[ωB97M-V//r²SCAN+rVV10] α-AlF3(01-12) at its fivefold site, reaction Al(CH3COO)* + 2 F* → Al vacancy + AlF2(CH3COO)(g) at a top Al atom (originally bonded to 5 F), 1.92 nm² cell (remark: not checked against measurements): ΔE_des of the etch product = 6.27 eV
[r²SCAN+rVV10] GaF3(01-12) with one added GaF3 unit, reaction Ga(TMEDA)* + 3 F* → GaF3(TMEDA)(g) (TMEDA = tetramethylethylenediamine) at the added Ga atom (originally bonded to 6 F), 2.01 nm² cell (remark: not checked against measurements): ΔE_des of the etch product = 3.83 eV